DFT results

SnS (space group P21/m) by r2SCAN+rVV10 → density 5.17 g/cm³, energy above competing phases 18 meV/atom, cohesive energy 3.78 eV/atom [experiment: SnS (Pnma): cohesive energy = 682 kJ/mol, or 3.53 eV per atom (heats of formation); SnS (orthorhombic, Pnma): density = 5.08 g/cm³]
CsAsTeO6 (space group P312) by DFT-r2SCAN → density 4.76 g/cm³, energy above competing phases -52 meV/atom
NaTeO3 (space group Ima2) by DFT-r2SCAN → density 4.19 g/cm³, energy above competing phases 98 meV/atom, cohesive energy 3.70 eV/atom
TaSiC2 (space group P3m1) by r2SCAN+rVV10 → density 8.91 g/cm³, energy above competing phases 193 meV/atom, cohesive energy 7.47 eV/atom, states at Fermi level 0.20 per eV per atom
ScPS4 (space group P-1) by r2SCAN+rVV10 → density 2.57 g/cm³, energy above competing phases -49 meV/atom, cohesive energy 4.44 eV/atom
2H-CuAlO2 (space group P63/mmc) by DFT-r2SCAN → density 5.14 g/cm³, energy above competing phases -29 meV/atom, cohesive energy 5.58 eV/atom [experiment: CuAlO2 (rhombohedral, R-3m): density = 5.104 g/cm³ (X-ray)]
InSeCl (space group R3m) by r2SCAN+rVV10 → density 4.77 g/cm³, energy above competing phases 47 meV/atom, cohesive energy 3.22 eV/atom [experiment: InSeCl (CdCl2 type, R-3m): density = 4.52 g/cm³ (experimental density, not X-ray)]
Rb6HgSe4 (space group P63mc) by r2SCAN+rVV10 → density 4.23 g/cm³, energy above competing phases -34 meV/atom, cohesive energy 2.68 eV/atom [experiment: density = 4.19 g/cm³ (hexagonal, directly measured density)]
Ti2RhH2 (space group I4/mmm) by DFT-PBE → density 6.66 g/cm³, energy above competing phases 91 meV/atom, cohesive energy 4.67 eV/atom, states at Fermi level 0.57 per eV per atom
TlSO3Cl (space group P-3m1) by DFT-r2SCAN → density 3.44 g/cm³, energy above competing phases 62 meV/atom, cohesive energy 3.63 eV/atom
Cs2SnAs2 (space group Ibam) by r2SCAN+rVV10 → density 4.52 g/cm³, energy above competing phases -42 meV/atom, cohesive energy 2.83 eV/atom
CaSn2O5 (space group Cmcm) by DFT-r2SCAN → density 5.21 g/cm³, energy above competing phases 98 meV/atom, cohesive energy 5.02 eV/atom
Li6PdPt2 (space group P6/mmm) by r2SCAN+rVV10 → density 7.45 g/cm³, energy above competing phases 2 meV/atom, cohesive energy 3.38 eV/atom, states at Fermi level 0.22 per eV per atom
LiTiAs (space group Pnma) by DFT-r2SCAN → density 4.85 g/cm³, energy above competing phases 116 meV/atom, cohesive energy 3.86 eV/atom, states at Fermi level 0.41 per eV per atom
Th3Ti2N6 (space group I4/mmm) by DFT-r2SCAN → density 9.51 g/cm³, energy above competing phases 60 meV/atom, cohesive energy 6.90 eV/atom, states at Fermi level 0.28 per eV per atom
Ga2SnGeO2(BO3)2 (space group P21/m) by r2SCAN+rVV10 → density 4.86 g/cm³, energy above competing phases 43 meV/atom, cohesive energy 5.59 eV/atom
BaRh2Ge4S6 (space group Pbca) by DFT-r2SCAN → density 5.27 g/cm³, energy above competing phases 13 meV/atom, cohesive energy 4.43 eV/atom [experiment: BaRh2Ge4S6 (orthorhombic): density = 5.36 g/cm³ (calculated from X-ray cell)]
Cs2RbKI4 (space group P4/mmm) by r2SCAN+rVV10 → density 4.31 g/cm³, energy above competing phases 17 meV/atom, cohesive energy 2.88 eV/atom
Ca2Pt4Zn3Al3 (space group P6/mmm) by r2SCAN+rVV10 → density 9.06 g/cm³, energy above competing phases 61 meV/atom, cohesive energy 4.57 eV/atom, states at Fermi level 0.44 per eV per atom
Co8Al3B6 (space group Cmmm) by DFT-r2SCAN → density 6.75 g/cm³, energy above competing phases 35 meV/atom, cohesive energy 5.37 eV/atom, states at Fermi level 0.31 per eV per atom
CaLaGaO4 (space group Pnma) by DFT-r2SCAN → density 4.80 g/cm³, energy above competing phases -15 meV/atom, cohesive energy 5.94 eV/atom
SiB2N3 (space group Imm2) by DFT-r2SCAN → density 2.23 g/cm³, energy above competing phases 126 meV/atom, cohesive energy 6.40 eV/atom
PrOBr (space group P4/nmm) by r2SCAN+rVV10 → density 6.33 g/cm³, energy above competing phases -163 meV/atom
BC2N (space group Pmm2) by DFT-r2SCAN → density 3.46 g/cm³, energy above competing phases 542 meV/atom, cohesive energy 6.70 eV/atom
NaRh2Si2 (space group I4/mmm) by DFT-r2SCAN → density 5.87 g/cm³, energy above competing phases -15 meV/atom, cohesive energy 4.97 eV/atom, states at Fermi level 0.40 per eV per atom
PbTe2 (space group I4/mcm) by r2SCAN+rVV10 → density 7.75 g/cm³, energy above competing phases 50 meV/atom, cohesive energy 2.98 eV/atom, states at Fermi level 0.05 per eV per atom
SrMg3Tl (space group P4/nmm) by DFT-PBEsol → density 4.48 g/cm³, states at Fermi level 0.36 per eV per atom
LiNiF2 (space group C2/m) by r2SCAN+U → density 4.13 g/cm³
K2TeSe2 (space group Immm) by r2SCAN+rVV10 → density 3.97 g/cm³, cohesive energy 2.91 eV/atom
Zr4PdP (space group P4/mcc) by DFT-r2SCAN → density 7.18 g/cm³, energy above competing phases 67 meV/atom, cohesive energy 5.83 eV/atom, states at Fermi level 0.84 per eV per atom
LiSnAsTe (space group Pca21) by DFT-PBEsol → density 4.72 g/cm³
Hf2SiAsTe2 (space group P-4m2) by DFT-r2SCAN → density 8.30 g/cm³, energy above competing phases 52 meV/atom, cohesive energy 4.96 eV/atom, states at Fermi level 0.21 per eV per atom